{"compound": "isolated Au atom on H–Si(111) with one H bonded to every outermost Si atom", "system": "surface reaction allowed", "method": "PBEsol", "remark": "the same calculation in r2SCAN+rVV10 missed its lab check; it reacts with the surface, and a lower structure may well be missing", "binding energy relative to the free atom (positive = bound) [eV]": 1.76}